boron nitride (F-43m), non-dissociated 60° dislocation, Burgers vector 1/2⟨110⟩, line along ⟨110⟩, glide plane (111), lowest core structure found, dipole array with cores 12 Å apart / r²SCAN (remark: not checked against measurements) / minimum bond angle at the N core: 94 degrees / max. bond angle, N dislocation core: 135 degrees / (ΔV/V_bulk)_min of the atomic Voronoi cells at the N core: -10.4 % / max. ΔV/V_bulk of the atomic Voronoi cells at the N core: 17.5 %